Computed values

[GGA-PBEsol] ordered AuGaS0.5Se1.5 in C2: heat of formation = -0.33 eV atom⁻¹
[optB86b-vdW] Ge2InS4ScSe in Cm (remark: doubtful: it includes the strain energy of another functional's geometry): heat of formation = -0.83 eV atom⁻¹
[rMS-RPBEl] Al2CuSi in P6_3/mmc: heat of formation = 0.18 eV atom⁻¹
[AM05] NiSi2V2 in Immm (remark: doubtful: it includes the strain energy of another functional's geometry): heat of formation = -0.60 eV atom⁻¹
[SCAN] Ir6RuZr in P4/mmm: heat of formation = -0.40 eV atom⁻¹
[r²SCAN] SeSiY2 in I4_1/amd: heat of formation = -1.55 eV atom⁻¹
[GGA-PBEsol] CaTa2O6 in C2/m: heat of formation = -3.06 eV atom⁻¹
[r²SCAN+SOC] BaGa3Rh2 in P6/mmm: heat of formation = -0.55 eV atom⁻¹